First-principles data

surface Ru vacancy on Ru/Si-terminated RuSi(110) (CsCl structure), bulk-truncated surface / r2SCAN (remark: this method missed its lab check on pure metals' adatoms) / migration barrier (along [001]) 2.06 eV / activation energy of diffusion, formation plus migration (along [001], stoichiometric crystal at 300 °C) 2.25 eV / migration barrier (across [001]) 3.29 eV / activation energy of diffusion, formation plus migration (across [001], stoichiometric crystal at 300 °C) 3.47 eV
N2O adsorbed on the α-cristobalite SiO2 (101) surface (4.9 single silanols nm⁻²), molecularly adsorbed at 0.61 per nm² / r²SCAN+rVV10 / net Bader charge on the adsorbate 0.00 e / vacuum level shift on adsorption -0.18 eV
Gd_Hf–V_O complex at the 180° (010) domain wall in orthorhombic Pca2_1 Hf0.5Zr0.5O2, X2^- mode changes sign across the DW, polar layers unshifted (locally Pbca), [001] layered cation ordering, q = +1, pair at (0, 0, 0) and (0.25, -0.25, -0.25) in the nonpolar reference cell, O_3c site, 1 pair/53 Å² of DW, DW motion by O shifts across the cation plane / HSE06 on r²SCAN+rVV10 geometries (remark: not checked against measurements) / barrier for the same area of wall without the defect 0.849 eV
isolated Cu atom on substrate-free 1T-HfS2 single layer with a cross-layer S vacancy pair on nearest-neighbour top and bottom sites, at the relaxed adatom position / r²SCAN+rVV10 / Bader charge of Cu -0.39 e / Hirshfeld moment of Cu 0.02 μB / net spin moment 1 μB / shortest Cu-S distance 2.27 Å / shortest Cu-Hf distance 2.58 Å
a free-standing (101) film of 6 cation layers cut from tetragonal (P42/nmc) HfO2, indexed on a 3.6 × 3.6 × 5.2 Å cell, bare, doped with 1 Nb for Hf and 1 N for O per 45 Å² cell, dopants in the second cation layer / LDA on r²SCAN+rVV10 geometries (remark: not checked against measurements; the doped film is only metastable) / solution energy (taking up monoclinic NbON and giving off monoclinic HfO2) 0.525 eV per Nb / change on doping in the vacuum-level step (face near the dopants minus far face) 0.00 eV
bare Cu(111), reaction [C4H9S]* + Hf(NO3)4 → NO3* + [C4H9S]Hf(NO3)3 at a full inhibitor layer of butanethiol (bound by BuSH → C4H9S* + ½ H2; 6.1 per nm²), less one molecule per cell,, 1.48 nm² cell, gas at 10 Pa / transition-state theory on optB88-vdW//r²SCAN+rVV10 (remark: not checked against measurements; from a constrained structure, not a true saddle; the adsorbed precursor is ionized, so this holds only at about one per cell; the products lie above the transition state; with estimated vibrations) / log10 of the net rate per site in s⁻¹, ignoring competing reactions (150 °C) -15.0 / log10 of the net rate per site in s⁻¹, ignoring competing reactions (250 °C) -12.2 / log10 of the net rate per site in s⁻¹, ignoring competing reactions (350 °C) -10.3
gas-phase ion-pair formation e⁻ + BCl2(OSiMe3) → BCl(OSiMe3)⁺ + Cl⁻ + e⁻ / PBE0-D3(BJ)//ωB97X-D3(BJ) (remark: not checked against measurements) / thermochemical threshold energy at 0 K 7.53 eV
the reaction HCOOH* → HCOO* + H* on Mo(110) precovered with 5.3 Br per nm², 1.12 nm² cell / harmonic transition-state theory on r²SCAN+rVV10//rev-vdW-DF2 (remark: the same calculation in rev-vdW-DF2 missed its lab check on clean surfaces' barriers; the layer rearranges into a higher form than its reference, and a lower one may exist; any barrier to entering the layer is left out) / log10 of the reaction probability per collision from the gas (300 °C, if the layer doesn't block it) 0.0